Calculated properties

P4_2/mnm TaO2(100) with a Pm-3m LaPb3(110) overlayer / r²SCAN+rVV10 / W_sep: 1.08 J/m² / shortest distance across the interface: 2.35 Å / junction contact potential: -1.19 eV
Cmc2_1 ZrGeTe4(010) with a F-43m SiGe(110) overlayer / r²SCAN+rVV10 / W_sep: 0.717 J/m² / shortest distance across the interface: 2.65 Å / interface dipole: 0.580 eV
P2_1/c Ca3WO6(001) with an Amm2 BaTiO3(100) overlayer / r²SCAN+rVV10 / W_sep: 2.96 J/m² / shortest distance across the interface: 1.82 Å / interface dipole: 1.89 eV
Pnma Co2Si(001) on P4/nmm Ta2Se(001) / r²SCAN+rVV10 / W_sep: 0.956 J/m² / shortest distance across the interface: 2.32 Å / junction contact potential: 0.971 eV
Cmcm Al2TiO5(010) with a Pnma SrV2O6(001) overlayer / r²SCAN+rVV10 / W_sep: 1.32 J/m² / shortest distance across the interface: 1.97 Å / interface dipole: -0.904 eV
I4/mmm TiAl3(001) on F-43m CdS(110), fit 2 / r²SCAN+rVV10 (remark: this method failed a lab check: work of separation) / W_sep: 1.71 J/m²
P6_3/mmc SrIn2P2(0001) with a P6_3/mmc Ti2InN(0001) overlayer / r²SCAN+rVV10 (remark: this method failed a lab check: work of separation) / W_sep: 2.65 J/m²
Im-3m Cs(111) with an I4_1/amd Sn(110) overlayer, lattice match 4 / r²SCAN+rVV10 / W_sep: 0.961 J/m² / shortest distance across the interface: 3.63 Å / junction contact potential: 2.58 eV
P4/mmm Sr2Nb5O9(001) with an I-4 Zr3Te(100) overlayer / r²SCAN+rVV10 / W_sep: 2.30 J/m² / shortest distance across the interface: 2.20 Å / junction contact potential: 0.304 eV
I41/amd Sn(110) on R-3m NaScO2(10-14), fit 2 / r²SCAN+rVV10 (remark: this method failed a lab check: work of separation) / W_sep: 0.493 J/m²
Pnma SrZrO3(010) with a Fm-3m Na2Se(111) overlayer, lattice match 2 / r²SCAN+rVV10 / W_sep: 0.988 J/m² / shortest distance across the interface: 2.22 Å / interface dipole: -0.462 eV
W(110) on a LaScO3(001) substrate / r²SCAN+rVV10 (remark: this method failed a lab check: a work of adhesion's change between two substrates) / W_sep: 2.01 J/m² / adhesion work (no more than twice the surface energy of the metal): 2.01 J/m² / contact angle θ: 119 deg
P6/mmm SrAg5(0001) on Fm-3m CoSi2(111) / r²SCAN+rVV10 / W_sep: 2.22 J/m² / shortest distance across the interface: 2.49 Å / junction contact potential: -1.57 eV
Fd-3m Ge(100) with a F-43m ZnTe(100) overlayer / r²SCAN+rVV10 / W_sep: 0.931 J/m² / shortest distance across the interface: 2.38 Å / interface dipole: -0.323 eV
Im-3m W(111) with a P-3m1 Ti2O(0001) overlayer / r²SCAN+rVV10 / W_sep: 5.02 J/m² / shortest distance across the interface: 2.42 Å / junction contact potential: 0.484 eV
F-43m ZnS(111)A with a R-3m RbLuS2(0001) overlayer / r²SCAN+rVV10 / W_sep: 0.257 J/m² / shortest distance across the interface: 3.43 Å / interface dipole: -2.67 eV
Fm-3m Cu(100) with a Cmcm ZrTe5(021) overlayer, lattice match 3 / r²SCAN+rVV10 / W_sep: 1.26 J/m² / shortest distance across the interface: 2.49 Å / junction contact potential: 0.0695 eV
P4_2/mnm Bi2MgO6(100) with a P4/mmm TiAl(101) overlayer, lattice match 2 / r²SCAN+rVV10 (remark: this method failed a lab check: work of separation) / W_sep: 5.89 J/m²
Pm-3m LaPd3(100) on Cmcm SnSe(010) / r²SCAN+rVV10 (remark: this method failed a lab check: work of separation) / W_sep: 1.70 J/m²
I4/m Ta4N5(001) on Fm-3m Cu(100) / r²SCAN+rVV10 / W_sep: 2.08 J/m² / shortest distance across the interface: 2.05 Å / junction contact potential: -1.69 eV
Fd-3m Ge(110) with a Cmm2 V2MoO8(010) overlayer / r²SCAN+rVV10 / W_sep: 1.54 J/m² / shortest distance across the interface: 1.80 Å
Pm-3m Ba3SnO(111) with an I4_1/amd Sn(101) overlayer / r²SCAN+rVV10 / W_sep: 1.44 J/m² / shortest distance across the interface: 3.05 Å / junction contact potential: 1.80 eV
I-42d CuGaTe2(110) with a Pm-3m BaSnO3(110) overlayer / r²SCAN+rVV10 / W_sep: 1.18 J/m² / shortest distance across the interface: 1.88 Å / interface dipole: -0.211 eV
Fm-3m MgO(100) with a Pm-3m Ni3Si(110) overlayer / r²SCAN+rVV10 (remark: this method failed a lab check: work of separation) / W_sep: 1.58 J/m²